rhombohedral ordered InAl0.5Ga0.5ZnO4 (R3m) / HSE06 hybrid DFT (remark: doubtful: it includes the strain energy of another functional's geometry) / ΔE_mix vs. R3m InGaZnO4 and R3m InAlZnO4 1.682 meV per atom
monoclinic In3AlGa2Zn3O12 (Cm) / PW91 (remark: doubtful: it includes the strain energy of another functional's geometry) / ΔE_mix vs. R3m InGaZnO4 and R3m InAlZnO4 -2.710 meV per atom